First-principles data

- luzonite Ga3AlAs4, germanium on the arsenic site (Ge_{As}), ordered alloy: DD-RSH-CAM r_min(Ge–Ga), charge state q = 0 2.43 Å, off-center distance of the Ge dopant, charge state 0 0.07 Å